Computed values

Task: estimate the LDA against the same structure result for sodium lanthanum titanate (P2_1/m) (compare: structure).
Answer: relative energy ΔE_LDA with respect to the trial's reported lower-energy structure 36 meV atom⁻¹